gaseous AsO2Cl⁺, doublet, cation of: chlorodioxoarsenic
functional: ωB97X-D3(BJ)
max. Hirshfeld spin on any one O atom: 0.92
unpaired spin population on chlorine from Hirshfeld analysis: 0.03

gaseous butyrolactone⁺, doublet, cation of: γ-butyrolactone
functional: ωB97X-D3(BJ)
max. Hirshfeld spin on any one O atom: 0.79
net Hirshfeld spin on the carbon centre with no bonded hydrogen neighbours: 0.05
lowest integrated Hirshfeld spin density on a single CH2 group: 0.00
highest integrated spin density on one CH2 moiety (Hirshfeld partitioning): 0.09

gaseous MoO2Cl2⁺, doublet, cation of: dichlorodioxomolybdenum
functional: ωB97X-D3(BJ)
max. Hirshfeld spin on any one O atom: 0.89
Hirshfeld spin on each Cl: -0.01

gaseous RuO3F, name: fluorotrioxoruthenium
functional: ωB97X-D3(BJ)
max. Hirshfeld spin on any one O atom: 0.53
unpaired spin population on fluorine from Hirshfeld analysis: 0.02